Calculated properties

Q: What does r2SCAN+rVV10 give for a surface Mo atom (bonded to 10 Mo, and to O of the adsorbate; 0.1 Å above the adsorbate-free surface's top heavy atom; one of 2 alike) beside intact adsorbed butanal on bare (110)-oriented molybdenum surface (coverage 0.89 per nm²)?
A: The shortest Mo–Mo bond is 2.68 Å, the largest bonded Mo–Mo distance is 3.19 Å and the interatomic distance of the Mo-O bond (substrate to adsorbate) is 2.25 Å.